Computed values

| formula | case | theory | remark | result |
|---|---|---|---|---|
| the gas-phase silylation PtCl2(CO)2 + SiHCl3 → Pt(SiCl3)Cl(CO)2 + HCl | - | transition-state theory with Eckart tunneling on PBE0-D3(BJ)//ωB97X-D3(BJ) | not checked against measurements; a lower saddle may exist | common logarithm of the high-pressure limiting rate coefficient in cm³ molecule⁻¹ s⁻¹ at 100 °C -31.7; common logarithm of the high-pressure limiting rate coefficient in cm³ molecule⁻¹ s⁻¹ at 200 °C -28.2; common logarithm of the high-pressure limiting rate coefficient in cm³ molecule⁻¹ s⁻¹ at 300 °C -26.0; common logarithm of the high-pressure limiting rate coefficient in cm³ molecule⁻¹ s⁻¹ at 400 °C -24.4 |
| bimolecular gas-phase insertion step SiF2 + SiH2I2 → SiH2ISiF2I | - | transition-state theory with Eckart tunneling on PW6B95-D3(BJ)//ωB97X-D3(BJ) | the same calculation in ωB97M-V missed its lab check on rates; may be far slower at low pressure | common logarithm of the high-pressure limiting rate coefficient in cm³ molecule⁻¹ s⁻¹ at 100 °C -20.6; common logarithm of the high-pressure limiting rate coefficient in cm³ molecule⁻¹ s⁻¹ at 200 °C -19.3; common logarithm of the high-pressure limiting rate coefficient in cm³ molecule⁻¹ s⁻¹ at 300 °C -18.4; common logarithm of the high-pressure limiting rate coefficient in cm³ molecule⁻¹ s⁻¹ at 400 °C -17.8 |
| gas-phase reaction MoCp2 + SiH(OSiH3)3 → MoH(Si(OSiH3)3)Cp2 | second reactant: a molecular model of a hydride; surface modeled: silica | transition-state theory with Eckart tunneling on PBE0-D3(BJ)//ωB97X-D3(BJ) | not checked against measurements; spin-contaminated; needs a change of spin, so may be far slower; another path, which needs no crossing of spins, may set the rate | common logarithm of the limiting high-pressure second-order rate constant in cm³/(molecule·s) at 100 °C via the singlet pathway -17.1; common logarithm of the limiting high-pressure second-order rate constant in cm³/(molecule·s) at 200 °C via the singlet pathway -16.7; common logarithm of the limiting high-pressure second-order rate constant in cm³/(molecule·s) at 300 °C via the singlet pathway -16.5; common logarithm of the limiting high-pressure second-order rate constant in cm³/(molecule·s) at 400 °C via the singlet pathway -16.3 |
| the gas-phase protolysis SiClI2CH3 + HI → SiClI3 + CH4 | - | transition-state theory with Eckart tunneling on CCSD(T)//ωB97X-D3(BJ) | the same calculation in ωB97M-V missed its lab check on rates; its basis overbinds saddles with such heavy atoms, so the barrier is probably too low | common logarithm of the high-pressure limiting rate coefficient in cm³ molecule⁻¹ s⁻¹ at 100 °C -44.9; common logarithm of the high-pressure limiting rate coefficient in cm³ molecule⁻¹ s⁻¹ at 200 °C -38.5; common logarithm of the high-pressure limiting rate coefficient in cm³ molecule⁻¹ s⁻¹ at 300 °C -34.2; common logarithm of the high-pressure limiting rate coefficient in cm³ molecule⁻¹ s⁻¹ at 400 °C -31.2 |
| the gas-phase protolysis Ti(CH3CH(CH3)O)4 + HCl → Ti(CH3CH(CH3)O)3Cl + CH3CH(CH3)OH | - | transition-state theory with Eckart tunneling on PBE0-D3(BJ)//ωB97X-D3(BJ) | the same calculation in ωB97M-V missed its lab check on rates; overstated, as the saddle lies below the reactants | common logarithm of the high-pressure limiting rate coefficient in cm³ molecule⁻¹ s⁻¹ at 100 °C -9.6; common logarithm of the high-pressure limiting rate coefficient in cm³ molecule⁻¹ s⁻¹ at 200 °C -10.1; common logarithm of the high-pressure limiting rate coefficient in cm³ molecule⁻¹ s⁻¹ at 300 °C -10.7; common logarithm of the high-pressure limiting rate coefficient in cm³ molecule⁻¹ s⁻¹ at 400 °C -11.1 |
| homogeneous gas reaction CoH(PF3)4 + Cl → Co(PF3)4 + HCl (abstraction by Cl) | - | transition-state theory with Eckart tunneling on PBE0-D3(BJ)//ωB97X-D3(BJ) (ωB97X-V for some structures) | not checked against measurements; in ωB97M-V at 300 °C it's limited by collisions, so only an upper bound; overstated, as the saddle lies below the reactants | common logarithm of the high-pressure limiting rate coefficient in cm³ molecule⁻¹ s⁻¹ at 100 °C -9.4; common logarithm of the high-pressure limiting rate coefficient in cm³ molecule⁻¹ s⁻¹ at 200 °C -9.4; common logarithm of the high-pressure limiting rate coefficient in cm³ molecule⁻¹ s⁻¹ at 300 °C -9.3; common logarithm of the high-pressure limiting rate coefficient in cm³ molecule⁻¹ s⁻¹ at 400 °C -9.3 |
| gas-phase silylation Sc(Me-amd)3 + SiH4 → Sc(Me-amd)2(SiH3) + HMe-amd | HMe-amd: N,N'-dimethylacetamidine, Me-amd: N,N'-dimethylacetamidinate | transition-state theory with Eckart tunneling on PBE0-D3(BJ)//ωB97X-D3(BJ) | not checked against measurements | common logarithm of the high-pressure limiting rate coefficient in cm³ molecule⁻¹ s⁻¹ at 100 °C -27.4; common logarithm of the high-pressure limiting rate coefficient in cm³ molecule⁻¹ s⁻¹ at 200 °C -23.0; common logarithm of the high-pressure limiting rate coefficient in cm³ molecule⁻¹ s⁻¹ at 300 °C -21.0; common logarithm of the high-pressure limiting rate coefficient in cm³ molecule⁻¹ s⁻¹ at 400 °C -19.7 |
| gas-phase reaction of Rh(hfac)(CO) with H2O to give RhH(hfac)(OH)(CO) | hfac: hexafluoroacetylacetonate | transition-state theory with Eckart tunneling on r2SCAN-D4//ωB97X-D3(BJ) | the same calculation in ωB97M-V missed its lab check on rates; may be far slower at low pressure | common logarithm of the high-pressure limiting rate coefficient in cm³ molecule⁻¹ s⁻¹ at 100 °C -11.3; common logarithm of the high-pressure limiting rate coefficient in cm³ molecule⁻¹ s⁻¹ at 200 °C -11.8; common logarithm of the high-pressure limiting rate coefficient in cm³ molecule⁻¹ s⁻¹ at 300 °C -12.1; common logarithm of the high-pressure limiting rate coefficient in cm³ molecule⁻¹ s⁻¹ at 400 °C -12.3 |
| the gas-phase protolysis Ga(CH3)2(OH) + H2O → Ga(CH3)(OH)2 + CH4 | - | transition-state theory with Eckart tunneling on r2SCAN-D4//ωB97X-D3(BJ) | the same calculation in ωB97M-V missed its lab check on rates | common logarithm of the high-pressure limiting rate coefficient in cm³ molecule⁻¹ s⁻¹ at 100 °C -18.6; common logarithm of the high-pressure limiting rate coefficient in cm³ molecule⁻¹ s⁻¹ at 200 °C -17.6; common logarithm of the high-pressure limiting rate coefficient in cm³ molecule⁻¹ s⁻¹ at 300 °C -16.9; common logarithm of the high-pressure limiting rate coefficient in cm³ molecule⁻¹ s⁻¹ at 400 °C -16.3 |
| the gas-phase oxidative addition Co(CH2CHCH2)(CO)2 + CH3CH2I → Co(CH2CHCH2)(C2H5)I(CO)2 | - | transition-state theory with Eckart tunneling on ωB97M-V//ωB97X-D3(BJ) | this method missed its lab check on rates; may be far slower at low pressure; backside and radical paths weren't searched | common logarithm of the high-pressure limiting rate coefficient in cm³ molecule⁻¹ s⁻¹ at 100 °C -32.8; common logarithm of the high-pressure limiting rate coefficient in cm³ molecule⁻¹ s⁻¹ at 200 °C -29.2; common logarithm of the high-pressure limiting rate coefficient in cm³ molecule⁻¹ s⁻¹ at 300 °C -26.7; common logarithm of the high-pressure limiting rate coefficient in cm³ molecule⁻¹ s⁻¹ at 400 °C -25.0 |
| the gas-phase protolysis MoO2(acac)2 + N2H4 → MoO2(NH2NH)(acac) + Hacac | Hacac: acetylacetone (enol), acac: acetylacetonate | transition-state theory with Eckart tunneling on PW6B95-D3(BJ)//ωB97X-D3(BJ) | the same calculation in ωB97M-V missed its lab check on rates | common logarithm of the high-pressure limiting rate coefficient in cm³ molecule⁻¹ s⁻¹ at 100 °C -17.2; common logarithm of the high-pressure limiting rate coefficient in cm³ molecule⁻¹ s⁻¹ at 200 °C -16.7; common logarithm of the high-pressure limiting rate coefficient in cm³ molecule⁻¹ s⁻¹ at 300 °C -16.3; common logarithm of the high-pressure limiting rate coefficient in cm³ molecule⁻¹ s⁻¹ at 400 °C -16.0 |
| protonolysis reaction ReCl5(g) + HI(g) → ReCl4I(g) + HCl(g) | - | transition-state theory with Eckart tunneling on ωB97M-V//ωB97X-D3(BJ) (ωB97X-V for some structures) | this method missed its lab check on rates; strong spin-orbit coupling is left out | common logarithm of the high-pressure limiting rate coefficient in cm³ molecule⁻¹ s⁻¹ at 100 °C -17.0; common logarithm of the high-pressure limiting rate coefficient in cm³ molecule⁻¹ s⁻¹ at 200 °C -16.2; common logarithm of the high-pressure limiting rate coefficient in cm³ molecule⁻¹ s⁻¹ at 300 °C -15.6; common logarithm of the high-pressure limiting rate coefficient in cm³ molecule⁻¹ s⁻¹ at 400 °C -15.1 |